{"compound": "MgO", "space_group": "Fm-3m", "system": "Sc on Mg's site next to a vacancy of Mg, in its lowest form at each charge", "method": "HSE06", "remark": "the supercell may bias an open shell's anisotropy; not checked against measurements", "ΔE_form at ε_vol = -1.5% (hydrostatic), q = +1, EF at VBM [meV]": 82, "ΔE_form at ε_vol = +1.5% (hydrostatic), q = +1, EF at VBM [meV]": -85, "formation energy relative to the unstrained crystal at -2% biaxial strain in the (001) plane, most stable orientation, defect charge +1, Fermi energy at the valence band edge [meV]": 173, "formation energy relative to the unstrained crystal at +2% biaxial strain in the (001) plane, most stable orientation, defect charge +1, Fermi energy at the valence band edge [meV]": -139, "E_form(ε = -1%) − E_form(ε = 0), uniaxial σ ∥ [110], q = +1, EF = EV, lowest-energy orientation [meV]": 50, "E_form(ε = +1%) − E_form(ε = 0), uniaxial σ ∥ [110], q = +1, EF = EV, lowest-energy orientation [meV]": 0}
{"compound": "amorphous Ga-Zn oxide (Ga:Zn = 1:2)", "system": "Ga atom (neighbours O at 1.81, 1.82, 1.89 and 1.94 Å; nearest metal Zn at 2.86 Å; 3.39 Å from the defect) at an O vacancy holding one H (charge 0; as H on metal; the missing O was bonded to 2 Ga and 1 Zn; nearest metals Zn at 1.6 Å, Ga at 2.0 Å, Ga at 2.6 Å, Ga at 3.2 Å and Zn at 3.2 Å)", "method": "HSE06 on r2SCAN geometries", "remark": "not checked against measurements; a learned potential made the glass; it may ionize in a larger cell; this method's Ga and In couplings were 30 to 70% too small in two measured radicals; the isotropic part lacks core polarization; this form is never the stable one in HSE06", "isotropic hyperfine coupling a_iso of gallium-69 [MHz]": 62.9, "principal hyperfine parameter Aii(⁶⁹Ga), smallest by absolute value [MHz]": 59.9, "intermediate-magnitude principal component of the gallium-69 hyperfine interaction [MHz]": 60.3, "largest-magnitude principal value of the ⁶⁹Ga hyperfine tensor [MHz]": 68.4}
{"compound": "amorphous indium zinc oxide with an atomic In:Zn ratio of 1:2", "system": "O atom (bonded to 2 In and 2 Zn; 2.95 Å from the defect) at interstitial H (charge -1; as H on metal; nearest metals Zn at 1.6 Å, In at 2.2 Å, Zn at 2.4 Å, Zn at 3.1 Å and In at 3.3 Å)", "method": "r2SCAN", "remark": "not checked against measurements; a learned potential made the glass; usually not the lowest form at this charge; without the cell's charged background, about 0.2 eV higher per unit of positive charge; with the core hole its sign may differ", "ΔEB(O 1s, initial state) with respect to the pristine-film O average [eV]": 0.31, "initial-state ΔBE(O 1s) vs. the same atom without the defect [eV]": -0.03}
{"compound": "bixbyite In2O3 exposing an adsorbate-free (111) plane", "system": "F atom (in FXe; bonded to Xe) of reacted XeF2 (split into FXe (on O) and F (on In)), surface coverage 0.56 nm⁻²", "method": "r2SCAN ΔSCF on r2SCAN+rVV10 geometries", "remark": "not checked against measurements; other products may be lower", "initial-state contribution to the fluorine 1s chemical shift from fluorine bonded to xenon in XeF2 vapour [eV]": -0.84}
{"compound": "bare RuAl(110) surface", "system": "ordered monolayer of the sulfonic acid C8H18O3S (R-SO3H → RSO3* + ½ H2, R = octyl), grafting density 3.99 molecules/nm², 1 per simulation cell", "method": "BEEF-vdW on rev-vdW-DF2 geometries", "remark": "this kind of calculation missed its lab check; r2SCAN+rVV10's magnetism here may be an artefact; such changes were mostly too negative", "overlayer-induced change in work function ΔW [eV]": -0.49}
{"compound": "a single Fe adatom on bare NiSi(010), in the setting Pnma, whose b is the shortest axis", "method": "transition-state theory on RPBE with r2SCAN+rVV10's prefactor", "remark": "the same calculation in r2SCAN+rVV10 missed its lab check on barriers; probably depends on the cell's size; functionals disagree on its spin; the thin slab distorts; the surface is metastable, as it has a lower form", "hop frequency per pathway in the easiest direction at 25 °C [s⁻¹]": 1.2e-05, "hop frequency per pathway in the easiest direction at 100 °C [s⁻¹]": 0.043, "hop frequency per pathway in the easiest direction at 250 °C [s⁻¹]": 490, "hop frequency per pathway in the easiest direction at 400 °C [s⁻¹]": 87000}
{"compound": "V_O with 2 added F near the m-HfO2(001)/a-SiO2 interface", "system": "0.5 Å from interface 2 in m-HfO2", "method": "HSE06", "remark": "one site in one model; includes a wider rearrangement of the stack; not checked against measurements", "passivation reaction energy (negative if exothermic) exchanging atoms with F2 molecules (Fermi level at mid-gap of monoclinic HfO2) [eV]": -10.05, "passivation reaction energy (negative if exothermic) from 2 HF, releasing H2 (Fermi level at mid-gap of monoclinic HfO2) [eV]": -4.24}
{"compound": "Sb substituting for Si at the B20 CoSi(001)/N-terminated TiN(111) coincidence interface", "system": "solute occupying an Si site 1.8 Å from the interface plane, one per 1.15 nm², surface cells matched 6:15, rotated by 0°, TiN strained 1.5% and -2.4%", "method": "r2SCAN", "remark": "not checked against measurements; an idealized interface, with no sites tried inside the TiN; r2SCAN probably overstates its magnetism; may not be fully relaxed; the host has moments that may be an artifact; the interface was relaxed in a higher electronic state", "solute binding energy relative to a substitutional site in bulk CoSi, negative if bound [eV]": -0.88}
{"compound": "zinc-blende ZnS", "space_group": "F-43m", "system": "interstitial O", "method": "HSE06", "remark": "a lower state may be missing; this method missed its lab check", "most positive stable charge [e]": 1, "q_min (lowest stable charge state) [e]": -2}
{"compound": "rutile titanium dioxide", "space_group": "No. 136", "system": "F(O)–Mg(Ti) complex, charge 0, spin 1/2, about C1 symmetry, nucleus: O with 3 Ti at 1.92 to 2.05 Å, 2.77 Å from the atom with the most spin, mean of 2 alike", "method": "HSE06", "remark": "this charge is never the stable one", "¹⁷O Fermi contact term [MHz]": -3.07, "anisotropic part b of the ¹⁷O hyperfine interaction (A∥ = a_iso + 2b) [MHz]": -3.19, "¹⁷O quadrupolar coupling constant CQ [MHz]": 1.71, "η": 0.73, "local spin population from Voronoi analysis [electrons]": 0.016, "p-orbital spin population in the atom's PAW sphere [electrons]": 0.015}
{"compound": "Ti(N(CH3)2)2Cl2 adsorbed on Si-terminated C54-TiSi2(111) precovered with 13.9 H per nm²", "system": "1.36 nm² of surface per periodic cell", "method": "rev-vdW-DF2", "remark": "the surface itself rearranges; may include a further rebuilding of the surface", "largest Ti-N bond length inside the adsorbate [angstrom]": 1.88, "largest C-N bond length inside the adsorbate [angstrom]": 1.46, "largest Ti-Cl bond length inside the adsorbate [angstrom]": 2.26}
{"compound": "niobium carbide", "space_group": "No. 225", "system": "Rh diffusion via vacancies, substituting for C, as a complex with a vacant C site", "method": "r2SCAN", "remark": "not checked against measurements; activation energies built on it missed their lab check", "activation energy for migration in three dimensions [eV]": 2.78, "maximum saddle-point energy of the dopant-moving jumps, with the lowest dopant–vacancy pair as zero [eV]": 1.79}
{"compound": "ordered Hf0.5Zr0.5O2", "space_group": "No. 7", "system": "Ga(Hf)–W(Hf) complex, polar orthorhombic phase, Hf and Zr in alternate (001) planes, charge -2, spin 3/2, about C1 symmetry, nucleus: O with 1 Zr at 2.11 Å, 1 Hf at 2.12 Å and 1 W at 2.12 Å, 2.12 Å from the atom with the most spin", "method": "r2SCAN on HSE06 geometries", "local spin population from Voronoi analysis [electrons]": 0.092}
{"compound": "interstitial H atom close to the interface of amorphous Al2O3 with single-layer WSe2", "system": "ML WSe2, d = 0.4 Å from interface 2, coordinated by 1 O for q = +1 and by 1 Al for q = -1", "method": "r2SCAN+rVV10", "remark": "one site in one model; includes a wider rearrangement of the stack; not converged with the cell's size; its depth differs with its charge; the same calculation in HSE06 missed its lab check", "Et − EV (+1/-1, ML WSe2) [eV]": 1.23}
{"compound": "a-InGaZnO4 with 6.9 surface OH sites per nm²", "system": "band of the bend of OH bonded to Si (one mode per cell) at the reacting site after the step O-SiH3* + H2O → O-SiH2(OH)* + H2 (earlier: SiH3(NiPr2) binds at O-H and loses NiPr2 as HNiPr2), cell covering 1.2 square nanometres", "method": "r2SCAN+rVV10", "remark": "not checked against measurements; one small patch, and a learned potential made the glass; the product may have lower forms", "out-of-plane IR intensity per cell [km/mol]": 4.1}
{"compound": "β-silicon carbide", "system": "C(Si)–H(i) complex, 3C polytype, charge 0, C3v symmetry, local vibrational mode: the 2nd highest of 5, a bend or wag of H across its bond to C, 2-fold degenerate", "method": "PBEsol at r2SCAN's lattice", "remark": "may lie within the host's longitudinal optical band", "mode frequency (harmonic) [cm⁻¹]": 964}
{"compound": "shorted capacitor of polar (Pca21) Hf0.5Zr0.5O2 (001) on Ti-ended TiN(111) and under Ta-ended TaN(111)", "system": "8 cation planes thick, ordered alloy, rock-salt TiN and rock-salt TaN strained to fit the film, abrupt single-domain model, polarization counted from cubic fluorite, polarized away from the top interface", "method": "r2SCAN+rVV10", "remark": "not checked against measurements; an electrode reconstructed; the film became distorted at an interface", "out-of-plane polarization ratio P_mid-film/P_bulk [%]": 89}
{"compound": "amorphous HfO2 surface with OH at an areal density of 6.7 nm⁻²", "system": "surface Hf atom (bonded to 6 O, and to O of the adsorbate; 3.0 Å below the adsorbate-free surface's top heavy atom) beside intact adsorbed SO2, surface coverage 0.84 nm⁻²", "method": "r2SCAN+rVV10", "remark": "one small patch, and a learned potential made the glass", "shortest Hf-O bond distance [angstrom]": 2.00, "length of the longest hafnium–oxygen bond [angstrom]": 2.48, "Hf(surface)-O(adsorbate) bond distance [angstrom]": 2.20}
{"compound": "gas-phase oxygen atom transfer (OAT) reaction of RuH2(PF3)3 with N2O forming RuH2(O)(PF3)3 and N2", "method": "transition-state theory with Eckart tunneling on r2SCAN-D4//ωB97X-D3(BJ)", "remark": "the same calculation in ωB97M-V missed its lab check on rates; needs a change of spin, so may be far slower; a far lower saddle may exist", "log10 of the high-pressure-limit rate constant (cm³ molecule⁻¹ s⁻¹) for the singlet pathway at 100 °C": -28.6, "log10 of the high-pressure-limit rate constant (cm³ molecule⁻¹ s⁻¹) for the singlet pathway at 200 °C": -25.3, "log10 of the high-pressure-limit rate constant (cm³ molecule⁻¹ s⁻¹) for the singlet pathway at 300 °C": -23.1, "log10 of the high-pressure-limit rate constant (cm³ molecule⁻¹ s⁻¹) for the singlet pathway at 400 °C": -21.6}
{"compound": "molybdenum disilicide", "space_group": "No. 139", "system": "solute Ga atoms, element-rich limits at μi = μi(pure element) or where a vacancy formation energy reaches zero, other compounds neglected", "method": "optB86b-vdW on r2SCAN geometries", "remark": "the same calculation in r2SCAN missed its lab check; may not be converged with the cell's size; this route is in doubt", "activation energy for Si-vacancy-mediated diffusion at equilibrium under Mo-rich conditions, referenced to the most stable site [eV]": 2.26, "equilibrium activation energy for diffusion by the Si vacancy mechanism, relative to its most stable site (Si-rich limit) [eV]": 2.95}
{"compound": "amorphous SiOₓ with x = 1.5 (modelled as Si44O66)", "system": "reaction Si-Si + H2 → Si-H + H-Si of one molecule with one Si-Si bond, at one 2.36 Å bond picked for a low transition state, with the attacked Si bonded to 2 O and 2 Si, and the leaving Si to 2 O and 2 Si at angles of 97°, 115° and 117° to the bond", "method": "transition-state theory on r2SCAN+rVV10", "remark": "not checked against measurements; the glass is a bond-switching model; other bonds change too; the highest of 2 saddles; no tunnelling or back reaction", "log10 prefactor (s⁻¹, incl. ZPE term, 900 °C)": 12.5}
{"compound": "bare Ge(100) slab with p(2×2) dimer buckling", "system": "W atom (bonded to 6 F, and to Ge of the surface) of intact adsorbed WF6, surface coverage 0.78 nm⁻²", "method": "r2SCAN ΔSCF on r2SCAN+rVV10 geometries", "remark": "its lab check passed, but had no case like this; partly dissociated, with a bond stretched by over 18%; its calibration, in a metal, may not carry over; less sure, as electrons probably drifted into a level that the hole pulls down; less sure for a transition metal in a compound", "EB(W 4f7/2) (adsorbate-free surface E_vac = 0, calibrated to one experimental line) [eV]": 40.54}
{"compound": "Ru(hfac)2(CO)2 adsorbed on Ru(0001) precovered with 12.6 Si per nm²", "system": "1.59 nm² cell, hfac: hexafluoroacetylacetonate", "method": "rev-vdW-DF2", "remark": "an adsorbed state may be short-lived; the layer has a lower arrangement that the search missed; the search may have missed a lower arrangement of the layer", "q_Bader(ads) [e]": -2.30, "adsorption-induced work function change [eV]": 0.71, "largest harmonic frequency of the adsorbed species [cm⁻¹]": 3147}
{"compound": "the reactant complex of the gas-phase oxidative addition Rh(acac)(CO) + PH3 → RhH(acac)(PH2)(CO)", "system": "singlet; acac: acetylacetonate", "method": "PW6B95-D3(BJ)//ωB97X-D3(BJ)", "remark": "not checked against measurements", "enthalpy change from the free reactants at 298 K [kJ/mol]": -181.9}
{"compound": "amorphous SiO2 surface with F at an areal density of 4.1 atoms/nm²", "system": "O atom (bonded to C and Hf; one of 3 alike) of intact adsorbed Hf(OMe)4, surface coverage 0.69 nm⁻²", "method": "r2SCAN ΔSCF on r2SCAN+rVV10 geometries", "remark": "its lab check passed, but had no case like this; one small patch, and a learned potential made the glass; the surface is metastable, as it has a lower form; at best metastable, as a reacted form is lower", "EB(O 1s) (adsorbate-free surface E_vac = 0, calibrated to one experimental line) [eV]": 537.58, "oxygen 1s core-electron binding energy shift (ΔCEBE) from the same level in the substrate [eV]": -1.23, "initial-state component of the O 1s binding energy shift with respect to the substrate line [eV]": -0.87, "final-state (screening) contribution to the O 1s binding energy shift from the substrate line [eV]": -0.36}
{"compound": "aqueous Ta–N bond cleavage by HF and H3O⁺ in the TaO(OH)2-NHTaO(OH)2 cluster model of an oxidized tantalum nitride surface", "system": "reactants plus 3 explicit H2O, preformed etchant complex conc. 1 M, incoming group attaches to the metal first", "method": "ωB97M-V/C-PCM//B3LYP-D4", "remark": "this method missed its lab check; includes the metal's uptake of water; the metal may hold too few waters; forms with a further bridge, which can be much lower, were left out", "Gibbs energy change ΔG for forming the prereaction complex from the separated reactants at 25 °C [kJ/mol]": -182.2, "ΔG of TS2 vs. separated reactants (Ta–N cleavage, 25 °C) [kJ/mol]": -165.1, "Gibbs free energy change from the separated reactants to the product complex at 25 °C [kJ/mol]": -303.6}
{"compound": "Si0.5Ge0.5(100), with OH on each dimer's Si and H on its Ge, on alternate sides of the row", "system": "surface O atom (bonded to H, and to Si of the adsorbate; accepting an H bond from O; 1.4 Å above the adsorbate-free surface's top heavy atom) beside reacted Si2H6 (split into SiH3 (on Si) and H4OSi (with OH from the slab, with no bond to the surface)), coverage 0.82 per nm²", "method": "HSE06 ΔSCF on r2SCAN+rVV10 geometries", "remark": "its lab check passed, but had no case like this; one random arrangement of the alloy; other products may be lower", "EB(O 1s) (adsorbate-free surface E_vac = 0, calibrated to one experimental line) [eV]": 537.38}
{"compound": "the intermediate in the aqueous oxidation of the Si-Si bond of SiF3-SiH2CH3 (a cluster model of carbon-doped silicon) by H2O2", "system": "3 further explicit waters, etchant at 1 mol/L, multistep oxidation; at this point: adduct", "method": "B3LYP-D4/C-PCM", "Si–Si_LG distance (LG: leaving group) [angstrom]": 2.360, "new Si–O bond length [angstrom]": 1.812, "angle between the newly formed bond and the leaving-group bond [°]": 88}
{"compound": "bare (111)-oriented Al", "system": "band of the antisymmetric Mo-C stretch of C bonded to Mo and O (3 modes per cell) at the reacting site after the step Mo(CO)6 → Mo(CO)5* + CO*, cell covering 1.1 square nanometres", "method": "rev-vdW-DF2", "remark": "such values missed their lab check in r2SCAN+rVV10; the product may have lower forms", "intensity-weighted average harmonic wavenumber [cm⁻¹]": 391}
{"compound": "quartz-type germanium dioxide", "system": "Rh(Ge)", "method": "HSE06", "shortest Rh–O bond length, q = +4 [angstrom]": 1.83, "rhodium displacement from the lattice site in the +4 charge state [angstrom]": 1.91, "shortest Rh–O bond length, q = +2 [angstrom]": 1.65, "rhodium displacement from the lattice site in the +2 charge state [angstrom]": 0.25, "shortest Rh–O bond length, q = +1 [angstrom]": 1.77, "rhodium displacement from the lattice site in the +1 charge state [angstrom]": 0.32}
{"compound": "ZrF4 (amorphous)", "system": "reaction Zr* + F* + Zn(C2H5)2(g) → Zr(C2H5)* + ZnF(C2H5)(g) at a top Zr atom (originally bonded to 6 F), simulation cell with a 1.39 nm² cross-section parallel to the surface", "method": "ωB97M-V//r2SCAN+rVV10", "remark": "not checked against measurements; one site of one small amorphous model", "reaction energy of the ligand's uptake [eV]": 1.08}
{"compound": "amorphous In-Ga-Zn oxide (In:Ga:Zn = 2:1:3)", "system": "In atom (with a share of the trapped electrons; neighbours O at 2.05, 2.20, 2.39 and 2.41 Å; nearest metal In at 2.88 Å; 1.31 Å from the defect) at an O vacancy (charge 0; the missing O was bonded to 2 In and 2 Zn; nearest metals In at 1.3 Å, Zn at 2.1 Å, In at 2.4 Å, Zn at 3.1 Å and Zn at 3.1 Å)", "method": "LAK ΔSCF on r2SCAN geometries", "remark": "not checked against measurements; a learned potential made the glass", "XPS chemical shift ΔEb of the In 3d level relative to its mean in the defect-free film [eV]": -0.29}